Computed values

orthorhombic barium nitridoborate [P212121, no. 19] | r2SCAN | na 2.021 | refractive index nb (E ∥ b) 2.128 | index of refraction for c-polarized light 1.994
CdGaAsS [R3m] | r2SCAN | no 2.957 | index of refraction for c-polarized light 2.798
triclinic Ag2AsPSe4 [P1, no. 1] | r2SCAN | RI for light linearly polarised in the direction θ = 89° (from z), φ = 50° (from x) 2.590 | RI for light linearly polarised in the direction θ = 29° (from z), φ = −42° (from x) 2.929 | RI for light linearly polarised in the direction θ = 61° (from z), φ = 140° (from x) 3.008
orthorhombic Y3VO7 [C2221, no. 20] | r2SCAN | na 2.239 | refractive index nb (E ∥ b) 2.279 | index of refraction for c-polarized light 2.336